First-principles data

| Crystal | Case | Method | Remark | O 1s binding energy shift without final-state effects, relative to the O average in the defect-free film [eV] | Initial-state ΔBE(O 1s) vs. the same atom without the defect [eV] |
|---|---|---|---|---|---|
| a-InGaZnO (In:Ga:Zn = 5:1:6) | O atom (bonded to 1 Ga and 2 Zn; 3.52 Å from the defect) at interstitial H (charge +1; as a hydroxyl; nearest metals Zn at 2.5 Å, Zn at 2.5 Å, Zn at 2.5 Å, Zn at 2.6 Å and Zn at 2.8 Å) | r2SCAN | not checked against measurements; a learned potential made the glass; includes a lasting rearrangement of the glass; without the cell's charged background, about 0.2 eV higher per unit of positive charge; with the core hole its sign may differ | -0.01 | -0.01 |
| amorphous Ga-Zn mixed oxide with a molar Ga-to-Zn ratio of 1:1 | O atom (bonded to 1 Ga and 2 Zn; 2.79 Å from the defect) at an O vacancy (charge 0; the missing O was bonded to 1 Ga and 2 Zn; nearest metals Zn at 1.4 Å, Ga at 1.7 Å, Zn at 1.9 Å, Ga at 3.1 Å and Ga at 3.4 Å) | r2SCAN | not checked against measurements; a learned potential made the glass; with the core hole its sign may differ | -0.41 | 0.04 |
| non-crystalline In2O3 | O atom (bonded to 4 In; 3.01 Å from the defect) at an O vacancy (charge 0; the missing O was bonded to 4 In; nearest metals In at 1.7 Å, In at 2.2 Å, In at 2.3 Å, In at 2.6 Å and In at 3.8 Å) | r2SCAN | not checked against measurements; a learned potential made the glass; it may ionize in a larger cell; includes a lasting rearrangement of the glass; with the core hole its sign may differ | 0.38 | 0.27 |
| a-InGaZnO (In:Ga:Zn = 3:2:1) | O atom (bonded to 2 In and 2 Zn; to 3 In and 2 Zn without the defect; 2.60 Å from the defect) at an O vacancy (charge 0; the missing O was bonded to 1 In, 1 Ga and 1 Zn; nearest metals Zn at 1.6 Å, Ga at 1.6 Å, In at 2.2 Å, Ga at 3.2 Å and Ga at 3.7 Å) | r2SCAN | not checked against measurements; a learned potential made the glass; with the core hole its sign may differ | 0.11 | 0.21 |
| amorphous Ga-Zn oxide (Ga:Zn = 1:5) | O atom (bonded to 1 Ga and 2 Zn; 2.62 Å from the defect) at an O vacancy (charge 0; the missing O was bonded to 1 Ga and 3 Zn; nearest metals Ga at 1.5 Å, Zn at 1.6 Å, Zn at 2.7 Å, Zn at 2.8 Å and Zn at 3.1 Å) | r2SCAN | not checked against measurements; a learned potential made the glass; with the core hole its sign may differ | -0.33 | -0.10 |
| amorphous In-Ga-Zn oxide (In:Ga:Zn = 1:4:1) | O atom (bonded to 1 In and 2 Ga; 3.77 Å from the defect) at an O vacancy (charge 0; the missing O was bonded to 3 Ga; nearest metals Ga at 1.4 Å, Ga at 1.7 Å, Ga at 2.0 Å, Ga at 3.3 Å and Ga at 3.7 Å) | r2SCAN | not checked against measurements; a learned potential made the glass; includes a lasting rearrangement of the glass; with the core hole its sign may differ | -0.10 | 0.39 |
| amorphous In-Ga-Zn oxide (In:Ga:Zn = 2:1:1) | O atom (bonded to 2 In and 2 Zn; 2.90 Å from the defect) at an O vacancy (charge 0; the missing O was bonded to 2 In, 1 Ga and 1 Zn; nearest metals Ga at 2.2 Å, Zn at 2.2 Å, In at 2.3 Å, In at 2.6 Å and In at 3.0 Å) | r2SCAN | not checked against measurements; a learned potential made the glass; includes a lasting rearrangement of the glass; with the core hole its sign may differ | -0.05 | 0.22 |
| amorphous In-Ga mixed oxide with a molar In-to-Ga ratio of 2:1 | O atom (bonded to 4 In; 3.88 Å from the defect) at an O vacancy (charge 0; the missing O was bonded to 2 In and 1 Ga; nearest metals In at 1.6 Å, Ga at 1.7 Å, In at 2.6 Å, In at 3.3 Å and In at 3.6 Å) | r2SCAN | not checked against measurements; a learned potential made the glass; with the core hole its sign may differ | 0.15 | -0.32 |
| amorphous In-Ga mixed oxide with a molar In-to-Ga ratio of 1:2 | O atom (bonded to 3 Ga; 2.10 Å from the defect) at an O vacancy (charge 0; the missing O was bonded to 1 In and 2 Ga; nearest metals Ga at 1.6 Å, In at 1.7 Å, Ga at 1.9 Å, Ga at 3.0 Å and Ga at 3.4 Å) | r2SCAN | not checked against measurements; a learned potential made the glass; with the core hole its sign may differ | -0.01 | 0.59 |
| amorphous In-Ga-Zn oxide (In:Ga:Zn = 2:3:1) | O atom (bonded to 1 In and 3 Ga; to 1 In and 2 Ga without the defect; 3.44 Å from the defect) at interstitial H (charge -1; as a hydroxyl; nearest metals Zn at 2.3 Å, Zn at 2.4 Å, In at 2.6 Å, Ga at 2.6 Å and Ga at 2.7 Å) | r2SCAN | not checked against measurements; a learned potential made the glass; metals trap two of the electrons, and in HSE06 such forms are almost never as stable as charge +1; includes a lasting rearrangement of the glass; without the cell's charged background, about 0.2 eV higher per unit of positive charge; with the core hole its sign may differ | 0.06 | 0.31 |
| a-InGaZnO (In:Ga:Zn = 3:1:1) | O atom (bonded to 3 In and 1 Zn; 3.05 Å from the defect) at an O vacancy holding two H (charge +2; as one H on metal and a hydroxyl; the missing O was bonded to 1 In and 2 Ga; nearest metals Ga at 1.9 Å, Ga at 2.2 Å, In at 2.8 Å, In at 3.4 Å and In at 3.5 Å) | r2SCAN | not checked against measurements; a learned potential made the glass; without the cell's charged background, about 0.2 eV higher per unit of positive charge; with the core hole its sign may differ | 0.13 | 0.26 |
| amorphous In-Zn mixed oxide with a molar In-to-Zn ratio of 1:5 | O atom (bonded to 1 In and 3 Zn; 3.84 Å from the defect) at an O vacancy (charge +2; the missing O was bonded to 2 In and 2 Zn; nearest metals Zn at 2.0 Å, In at 2.4 Å, Zn at 2.6 Å, In at 2.9 Å and Zn at 3.3 Å) | r2SCAN | not checked against measurements; a learned potential made the glass; without the cell's charged background, about 0.2 eV higher per unit of positive charge; with the core hole its sign may differ | -0.22 | -0.15 |
| amorphous In-Zn oxide (In:Zn = 5:1) | O atom (bonded to 4 In; to 3 In without the defect; 2.89 Å from the defect) at interstitial H (charge -1; as H on metal; nearest metals Zn at 1.8 Å, In at 2.0 Å, In at 3.3 Å, In at 3.3 Å and In at 3.4 Å) | r2SCAN | not checked against measurements; a learned potential made the glass; usually not the lowest form at this charge; without the cell's charged background, about 0.2 eV higher per unit of positive charge; with the core hole its sign may differ | 0.04 | -0.10 |
| amorphous In-Zn oxide (In:Zn = 2:1) | O atom (bonded to 2 In and 2 Zn; 3.26 Å from the defect) at interstitial H (charge +1; as a hydroxyl; nearest metals Zn at 2.3 Å, Zn at 2.4 Å, In at 2.7 Å, Zn at 2.9 Å and In at 2.9 Å) | r2SCAN | not checked against measurements; a learned potential made the glass; without the cell's charged background, about 0.2 eV higher per unit of positive charge; with the core hole its sign may differ | 0.20 | 0.07 |
| amorphous Ga-Zn mixed oxide with a molar Ga-to-Zn ratio of 2:1 | O atom (neighbours Ga at 1.77 Å (which has 4 O), Ga at 1.85 Å (3 O), Zn at 2.20 Å (5 O); 3.14 Å from the defect) at an O vacancy (charge 0; the missing O was bonded to 2 Ga and 2 Zn; nearest metals Ga at 1.6 Å, Ga at 1.8 Å, Zn at 2.5 Å, Zn at 2.6 Å and Zn at 2.8 Å) | r2SCAN | not checked against measurements; a learned potential made the glass; with the core hole its sign may differ | -0.91 | -0.47 |
| a-InGaZnO (In:Ga:Zn = 1:2:1) | O atom (bonded to 1 In and 2 Ga; to 1 In and 3 Ga without the defect; 3.30 Å from the defect) at interstitial H (charge -1; as a hydroxyl; nearest metals In at 2.7 Å, In at 2.9 Å, Ga at 3.1 Å, Ga at 3.2 Å and In at 3.2 Å) | r2SCAN | not checked against measurements; a learned potential made the glass; metals trap two of the electrons, and in HSE06 such forms are almost never as stable as charge +1; includes a lasting rearrangement of the glass; without the cell's charged background, about 0.2 eV higher per unit of positive charge; with the core hole its sign may differ | -0.42 | -0.19 |
| a-InGaZnO (In:Ga:Zn = 1:1:2) | O atom (bonded to 1 In, 1 Ga and 2 Zn; 3.74 Å from the defect) at an O vacancy (charge +2; the missing O was bonded to 2 In and 2 Zn; nearest metals Zn at 1.8 Å, In at 2.3 Å, In at 2.3 Å, Zn at 2.8 Å and Ga at 3.3 Å) | r2SCAN | not checked against measurements; a learned potential made the glass; without the cell's charged background, about 0.2 eV higher per unit of positive charge; with the core hole its sign may differ | 0.20 | -0.03 |
| amorphous Ga-Zn mixed oxide with a molar Ga-to-Zn ratio of 1:2 | O atom (bonded to 1 Ga and 2 Zn; 1.67 Å from the defect) at interstitial H (charge +1; as a hydroxyl; nearest metals Zn at 2.4 Å, Ga at 2.4 Å, Zn at 2.5 Å, Zn at 2.7 Å and Ga at 2.9 Å) | r2SCAN | not checked against measurements; a learned potential made the glass; without the cell's charged background, about 0.2 eV higher per unit of positive charge; with the core hole its sign may differ | -0.20 | 0.25 |
| amorphous In-Ga-Zn oxide (In:Ga:Zn = 5:1:3) | O atom (bonded to 3 In and 1 Zn; 3.10 Å from the defect) at an O vacancy holding one H (charge +1; as H on metal; the missing O was bonded to 3 In and 1 Zn; nearest metals Zn at 1.9 Å, In at 2.1 Å, In at 2.2 Å, In at 2.8 Å and Zn at 3.0 Å) | r2SCAN | not checked against measurements; a learned potential made the glass; without the cell's charged background, about 0.2 eV higher per unit of positive charge; with the core hole its sign may differ | 0.07 | 0.05 |
| amorphous In-Ga mixed oxide with a molar In-to-Ga ratio of 3:1 | O atom (bonded to 3 In; to 4 In without the defect; 2.14 Å from the defect) at interstitial H (charge -1; as a hydroxyl; nearest metals In at 2.5 Å, In at 2.5 Å, In at 2.8 Å, In at 3.0 Å and In at 3.3 Å) | r2SCAN | not checked against measurements; a learned potential made the glass; it may ionize in a larger cell; metals trap two of the electrons, and in HSE06 such forms are almost never as stable as charge +1; includes a lasting rearrangement of the glass; without the cell's charged background, about 0.2 eV higher per unit of positive charge; with the core hole its sign may differ | -0.56 | -0.48 |
| a-InGaZnO (In:Ga:Zn = 4:1:1) | O atom (bonded to 3 In and 1 Ga; 2.79 Å from the defect) at an O vacancy holding one H (charge -1; as H on metal; the missing O was bonded to 1 In and 2 Ga; nearest metals Ga at 1.6 Å, In at 1.7 Å, Ga at 2.1 Å, In at 3.5 Å and In at 3.6 Å) | r2SCAN | not checked against measurements; a learned potential made the glass; it may ionize in a larger cell; metals trap two of the electrons, and in HSE06 such forms are almost never as stable as charge +1; without the cell's charged background, about 0.2 eV higher per unit of positive charge; with the core hole its sign may differ | 0.23 | 0.01 |
| amorphous In-Ga oxide (In:Ga = 1:5) | O atom (bonded to 3 Ga; 2.55 Å from the defect) at interstitial H (charge +1; as a hydroxyl; nearest metals Ga at 2.4 Å, Ga at 2.5 Å, Ga at 2.6 Å, Ga at 3.0 Å and Ga at 3.4 Å) | r2SCAN | not checked against measurements; a learned potential made the glass; without the cell's charged background, about 0.2 eV higher per unit of positive charge; with the core hole its sign may differ | -0.68 | 0.04 |
| a-InGaZnO (In:Ga:Zn = 2:1:3) | O atom (bonded to 2 In, 1 Ga and 1 Zn; 2.45 Å from the defect) at an O vacancy holding one H (charge -1; as H on metal; the missing O was bonded to 2 In, 1 Ga and 1 Zn; nearest metals In at 1.8 Å, In at 2.2 Å, Ga at 2.4 Å, Zn at 2.8 Å and Zn at 3.4 Å) | r2SCAN | not checked against measurements; a learned potential made the glass; it may ionize in a larger cell; metals trap two of the electrons, and in HSE06 such forms are almost never as stable as charge +1; includes a lasting rearrangement of the glass; without the cell's charged background, about 0.2 eV higher per unit of positive charge; with the core hole its sign may differ | -0.27 | -0.24 |
| amorphous In-Ga oxide (In:Ga = 1:1) | O atom (bonded to 3 In and 1 Ga; 3.62 Å from the defect) at interstitial H (charge +1; as a hydroxyl; nearest metals In at 2.7 Å, In at 2.7 Å, In at 2.8 Å, Ga at 3.0 Å and Ga at 3.4 Å) | r2SCAN | not checked against measurements; a learned potential made the glass; without the cell's charged background, about 0.2 eV higher per unit of positive charge; with the core hole its sign may differ | 0.81 | 0.17 |
| amorphous Ga-Zn mixed oxide with a molar Ga-to-Zn ratio of 5:1 | O atom (bonded to 2 Ga and 1 Zn; 3.11 Å from the defect) at interstitial H (charge +1; as a hydroxyl; nearest metals Ga at 2.4 Å, Zn at 2.6 Å, Ga at 2.6 Å, Zn at 3.1 Å and Ga at 3.1 Å) | r2SCAN | not checked against measurements; a learned potential made the glass; includes a lasting rearrangement of the glass; without the cell's charged background, about 0.2 eV higher per unit of positive charge; with the core hole its sign may differ | -0.18 | -0.15 |
| amorphous In-Zn mixed oxide with a molar In-to-Zn ratio of 1:3 | O atom (bonded to 2 In and 1 Zn; 3.20 Å from the defect) at an O vacancy (charge +2; the missing O was bonded to 4 Zn; nearest metals Zn at 1.9 Å, Zn at 2.1 Å, Zn at 2.4 Å, Zn at 2.9 Å and Zn at 2.9 Å) | r2SCAN | not checked against measurements; a learned potential made the glass; without the cell's charged background, about 0.2 eV higher per unit of positive charge; with the core hole its sign may differ | -0.27 | -0.14 |
| non-crystalline Ga2O3 | O atom (bonded to 3 Ga; 3.67 Å from the defect) at interstitial H (charge -1; as H on metal; nearest metals Ga at 1.5 Å, Ga at 2.6 Å, Ga at 3.4 Å, Ga at 3.4 Å and Ga at 3.5 Å) | r2SCAN | not checked against measurements; a learned potential made the glass; usually not the lowest form at this charge; without the cell's charged background, about 0.2 eV higher per unit of positive charge; with the core hole its sign may differ | 0.41 | -0.07 |
| amorphous In-Zn oxide (In:Zn = 1:2) | O atom (bonded to 1 In and 3 Zn; 3.02 Å from the defect) at an O vacancy holding two H (charge +2; as one H on metal and a hydroxyl; the missing O was bonded to 2 In and 2 Zn; nearest metals Zn at 1.9 Å, In at 2.4 Å, Zn at 2.7 Å, In at 2.7 Å and Zn at 3.1 Å) | r2SCAN | not checked against measurements; a learned potential made the glass; without the cell's charged background, about 0.2 eV higher per unit of positive charge; with the core hole its sign may differ | 0.40 | 0.36 |
| a-InGaZnO4 model prepared by cooling at 3 K/ps | O atom (neighbours In at 2.03 Å (which has 5 O), In at 2.13 Å (5 O), In at 2.20 Å (6 O); 2.76 Å from the defect) at an O vacancy (charge +2; the missing O was bonded to 1 In and 1 Ga; nearest metals In at 2.3 Å, Zn at 2.9 Å, Ga at 3.1 Å, In at 3.2 Å and In at 3.3 Å) | r2SCAN | not checked against measurements; a learned potential made the glass; includes a lasting rearrangement of the glass; without the cell's charged background, about 0.2 eV higher per unit of positive charge; with the core hole its sign may differ | 0.10 | 0.61 |